DFT (r2SCAN) predicts that V<sub>6</sub>Ni<sub>3</sub>Pt (Amm2) (at 8 GPa) has a longest distance from Pt to its first shell of neighbours of 2.649 Å and a change in volume of -3.259 %.
DFT (r2SCAN) predicts that β-NbPt<sub>3</sub> (-2.4% biaxial strain in the (010) plane) has a longest distance from Pt to its first shell of neighbours of 2.875 Å and a strain normal to the (010) plane of 2.322 %.
DFT (r2SCAN) predicts that V<sub>2</sub>Pt<sub>3</sub> (Immm) (at 4.5 GPa) has a longest distance from Pt to its first shell of neighbours of 2.781 Å and a change in volume of -1.645 %.
DFT (r2SCAN) predicts that TaPtSi (Pnma) has a longest distance from Pt to its first shell of neighbours of 2.493 Å.